First-principles data

GeBi2Ga2Te7 in P-3m1; rVV10; E_form -0.15 eV/atom